Calculated properties

Crystal  Space group  Case  Method  Remark  E_f [eV atom⁻¹]  experimental value
Au3Cu  Pmmn  -  rMS-RPBEl  -  -0.03  Au3Cu (phase not stated): formation enthalpy -16.1 kJ/mol (298 K)
Ag2HgSnS2Se2  C2  -  r2SCAN meta-GGA  -  -0.29  -
C6H8B2O4  P-1  -  r2SCAN+D3(BJ)  -  -0.77  -
Pt2Cu3  R-3m  -  r2SCAN meta-GGA  -  -0.06  -
InGaMgSe4  R3m  -  PBEsol+D3  -  -0.69  -
MnB2  P6/mmm  -  DFT (PBEsol)  -  -0.31  formation enthalpy -94.14 kJ/mol, or -0.3252 eV/atom (298 K)
Cs4Sr2Cl4IBr3  Amm2  -  HSE06 hybrid DFT  doubtful: it includes the strain energy of another functional's geometry  -2.23  -
ReRuFeAl  F-43m  -  optPBE-vdW  -  -0.11  -
In4SSeTe4  Cm  -  DFT-LDA  doubtful: it includes the strain energy of another functional's geometry  -0.34  -
NaLi2Y3S6  C2/m  -  DFT (PBEsol)  -  -1.91  -
Cu2HgPbS2Se2  Fmm2  -  r2SCAN meta-GGA  -  -0.28  -
RbBeSb  P6_3/mmc  -  PET-OMAD-S (machine-learned potential)  -  -0.21  -
Fe10Si  C2/m  spins ferromagnetic  mBEEF  doubtful: it includes the strain energy of another functional's geometry  -0.11  -
Na2Li4UO6  P-3m1  -  MACE-MPA-0 (machine-learned potential)  -  -2.26  -
Zr6CrSb2  P-62m  -  DFT (PBEsol)  -  -0.48  -
TaNbRu3  Cmcm  -  DFT (PBEsol)  -  -0.15  -
Cr4Co2CAs  P-3m1  -  DFT-LDA  doubtful: it includes the strain energy of another functional's geometry  0.19  -
Ba3As2Si2  Immm  -  DFT (PBEsol)  -  -0.66  -
Sc4GeAsTe2  P2/m  -  r2SCAN+rVV10  -  -1.40  -
Au3Cu7  C2/m  -  vdW-DF3-opt2  doubtful: it includes the strain energy of another functional's geometry  -0.03  -
NaAg2YCl6  R3  -  DFT (PBEsol)  -  -1.49  -
Ba4Pt2AuZn  P-6m2  -  HSE06 hybrid DFT  doubtful: it includes the strain energy of another functional's geometry  -0.64  -
Ta2Pd4Hg3  C2/m  -  MS-B86bl  -  -0.10  -
orthorhombic RuB2  -  -  RPA@r2SCAN  -  -0.26  -
Rh2CuNiAl2  Cmmm  -  PET-OMat-S (machine-learned potential)  -  -0.28  -
Pd2AgSn  P4/mmm  -  RPA@r2SCAN  doubtful: it includes the strain energy of another functional's geometry  -0.40  -
Zr2MoSn2Se10  P3m1  -  HSE06 hybrid DFT  doubtful: it includes the strain energy of another functional's geometry  -0.80  -
TaTiRu10  Pmmm  -  DFT-LDA  doubtful: it includes the strain energy of another functional's geometry  -0.08  -
Cs2Ca2PAs  I-4m2  -  r2SCAN meta-GGA  -  -1.02  -
ScPt2Cd  Fm-3m  -  RPA@r2SCAN  -  -0.88  -
Zr2GeSbTe2  P-4m2  -  r2SCAN+D3(BJ)  -  -0.87  -
Ba2SbSiAs  P2_1/m  -  HSE06 hybrid DFT  doubtful: it includes the strain energy of another functional's geometry  -0.86  -